{"compound": "Cu2GeTe3", "space_group": "Cc", "system": "neutral H interstitial, 36-atom cell", "method": "PBEsol", "density of states N(E) averaged over approximately E_F ± 0.4 eV [states/eV per atom]": 0.278}
{"compound": "ZnCrPO5", "space_group": "P-1", "system": "Cu substituting for Zn, 1 in 4", "method": "HSE06", "calculated largest E_g near the Fermi energy [eV]": 2.496, "calculated energy gap between occupied and unoccupied states [eV]": 2.496, "net μ_spin per cell [μ_B]": 1, "highest spin moment of any atom [μ_B]": 2.533}
{"compound": "Ag3GeS4", "space_group": "Pmn21", "system": "neutral S vacancy (site 2 of 3), 32-atom cell", "method": "r2SCAN", "density of states N(E) averaged over approximately E_F ± 0.4 eV [states/eV per atom]": 0.493}
{"compound": "rhombohedral Hf2InN", "space_group": "R-3m, no. 166", "system": "O_N defect, 1 in every 7 substituted", "method": "rMS-RPBEl", "density of states N(E) averaged over approximately E_F ± 0.4 eV [states/eV per atom]": 0.380}
{"compound": "trigonal SrMg2F6(11-20) slab", "space_group": "P-31m, no. 162", "system": "slab thickness = 5.2 Å", "method": "r2SCAN", "remark": "doubtful: it includes the strain energy of another functional's geometry", "surface formation energy [J/m^2]": 0.70}
{"compound": "cubic CaAu7", "space_group": "Fm-3m, no. 225", "method": "optB88-vdW", "density of states N(E) averaged over approximately E_F ± 0.4 eV [states/eV per atom]": 0.330}
{"compound": "monoclinic La6Ru2Zn", "space_group": "C2/m, no. 12", "system": "Ga_Zn defect, 1 in every 4 substituted", "method": "SOGGA", "density of states N(E) averaged over approximately E_F ± 0.4 eV [states/eV per atom]": 1.015}
{"compound": "orthorhombic TaPd2(010) slab", "space_group": "Immm, no. 71", "system": "slab thickness = 5.8 Å", "method": "PBEsol", "surface formation energy [J/m^2]": 2.81}